A 2D form of Mg2VI6 in C2/m, No. 12 (1 layer) was studied in HSE12, where its electron affinity equals 2.3 eV.
Within HSE03, the (010) SrTlO2Br surface in P21/m, No. 11 (6.5 Å film) is found to have an electron affinity of 2.8 eV.
Within r²SCAN+rVV10, a 2D form of WMo2S3Te3 in Cm, No. 8 (1 layer) (remark: doubtful) is found to have an electron affinity of 4.9 eV.
Within HSE06, the (11-20) CsRb4I5 surface in R-3m, No. 166 (7.8 Å film) is found to have an electron affinity of 1.6 eV.
the (010) VAlO3 surface in P21/m, No. 11 (12.2 Å film) was studied in HSE06 (remark: not the ground state), where its electron affinity equals 2.7 eV.
Within r²SCAN+D3(BJ)-ATM, the As_Sb^0 defect in a sheet of SbAsO3 (30-atom cell) (remark: doubtful) is found to have an electron affinity of 1.8 eV.
A sheet of SnGeSe4 in P21/m (2 layers) was studied in LDA, where its electron affinity equals 5.7 eV.
the (100) Zn2CdTe3 surface in Cmc21, No. 36 (19.7 Å film) was studied in r2SCAN, where its electron affinity equals 3.6 eV.